Simulation summary

Crystal, System, Theory, Remark, Forward barrier height [eV]
C dangling bond back-bonded to three Si atoms near the Al2O3/4H-SiC(0001) interface, "0.9 Å into the 4H-SiC from interface 2, the C face, (000-1), of 4H-SiC against Al2O3, total charge 0, reaction: C• + H2 → C-H + H", RPBE, "one path at one site in one model; the released atom ends up bonded, not free; the start is hardly a minimum; no saddle lies above both ends; the same calculation in HSE06 missed its lab check", 0.00